First-principles data

Calculations on cesium selenide (P6$_{3}$/mmc) (at 0.5 GPa) with GW (G₀W₀@PBEsol) yield a calculated band gap of 3.29 eV.

With DFT (LDA), we obtain for MnFe$_{2}$Co (C2/m) (uniaxial ε_[100] = -3.6%, ε$_{⊥}$ = 0) a magnetic moment of 2.09 μB per atom.

With PBE+D3(BJ), we obtain for WCrS$_{2}$Se$_{2}$ (P3m1) ((0001) plane strained biaxially by -1%) a strain energy E$_{s}$ of 3.078 meV per atom and an average in-plane normal stress (+ tensile, − compressive) of -2.615 GPa.

With MACE-MPA-0 (machine-learned potential), we obtain for titanium orthosilicate (P6$_{3}$mc) (remark: without LO-TO splitting) an ω$_{max}$(Γ) of 1063 cm⁻¹.